DFT results

Compound & Space group & Case & Method & Remark & Result \\
\hline
B2 RuSi & - & - & r2SCAN+rVV10 & - & bulk modulus 287 GPa \\
Co2AlB2 & Cmmm & - & r²SCAN & - & density 6.26 g/cm³; energy above competing phases 68 meV/atom; cohesive energy 5.33 eV/atom; states at Fermi level 0.36 per eV per atom \\
In1 Ni6 Te2 & I4mm & - & r²SCAN & - & volume 15.1 Å³ per atom \\
Ru7 Ta1 Ti6 & R-3 & (3-2-12)-oriented surface & r²SCAN & - & surface energy 2.73 J/m² \\
Ca1 Cu1 Mg14 O16 & Pmmm & - & r2SCAN+U+rVV10 & - & shear modulus 122 GPa; Young's modulus 295 GPa \\
Co4 Cs1 Gd1 Si4 & P4/mmm & - & r²SCAN & - & volume 18.3 Å³ per atom \\
Ce20BiO42 & P-3 & - & r²SCAN & - & shear modulus 76 GPa; Young's modulus 201 GPa \\
Cs2 F14 Mg4 Si1 & C2/m & - & r²SCAN & - & shear modulus 27 GPa; Young's modulus 68 GPa \\
Au1 K1 Na2 O2 & Pnnm & - & r²SCAN & - & shear modulus 21 GPa; Young's modulus 53 GPa \\
Fe1 Li3 Ni1 O8 Sc3 & C2 & - & r2SCAN+U & - & shear modulus 89 GPa; Young's modulus 220 GPa \\
γ-CsSnBr$_{3}$ & - & (100)-oriented surface, same facet, different termination & r2SCAN+rVV10 & perhaps lowered by a distortion & surface energy 0.25 J/m² \\
N7 Ti8 & P-1 & - & r²SCAN & - & volume 10.1 Å³ per atom \\
spinel MgIn$_{2}$S$_{4}$ & - & - & r2SCAN+rVV10 & - & formation energy -1.06 eV per atom \\
D022 VPt$_{3}$ & - & - & r²SCAN & - & bulk modulus 256 GPa \\
Cd4 Cl1 F9 H8 N2 & P2$_{1}$/m & - & r²SCAN & - & formation energy -1.61 eV per atom \\
Fe1 Nb1 Sn1 & Pnma & (010)-oriented surface & r²SCAN & - & work function 4.34 eV \\
ordered Mg$_{0.25}$Zn$_{0.75}$O & P-43m & - & r²SCAN & - & net magnetic moment 0.00 μB per atom \\
Bi1 O3 Sc1 & R-3 & - & DD-r2SCANH with spin-orbit coupling & - & calculated band gap 4.81 eV \\
ordered AlAs$_{0.5}$P$_{0.5}$ & I-42d & - & HSE06+D3 & - & net magnetic moment 0.00 μB per atom \\
V3Mo2B12 & P6/mmm & - & r²SCAN & - & net magnetic moment 0.00 μB per atom \\
In3 N10 Zr9 & P-3m1 & - & r²SCAN & - & volume 14.0 Å³ per atom \\
Al8 C8 S2 Zr3 & P-3m1 & (0001)-oriented surface & r²SCAN & - & surface energy 0.03 J/m² \\
Hf1 Pt3 Sb2 Sc2 Sn1 & Cmc2$_{1}$ & - & r2SCAN+rVV10 & - & shear modulus 47 GPa; Young's modulus 125 GPa \\
Ge1 Hf3 O8 & I-42m & lithium interstitial & the study of a defect (r2SCAN, against HSE06's band edges) & - & defect's formation energy in mid-gap, under the growth that favours it 1.60 eV; mid-gap cost of interstitial Li from its element -0.61 eV \\